Computed values

Compound	Functional	Remark	Result
I-42d CuAlS2(110) on Ia-3 Y2O3(110)	r2SCAN+rVV10 with HSE06 band edges	-	VBO (film − the substrate) 2.89 eV; CBO (film − the substrate) 0.344 eV
cubic NbN (100) deposited on PbTe (100)	r2SCAN+rVV10	this method failed a lab check: work of separation	W_sep 0.991 J/m²
junction between Zn0.625Cd0.375S0.5625Se0.4375 and AlAsP (P fraction 0.3125), coherently strained to (110)-oriented Ge	HSE06 with spin–orbit coupling	-	VBO (first layer − the second layer) -0.662 eV; calculated bandgap of the first layer 2.27 eV; calculated bandgap of the second layer 1.98 eV
CoAl/ZnS (110) metal-semiconductor junction	r2SCAN	-	areal energy density of the interface 1.09 J/m²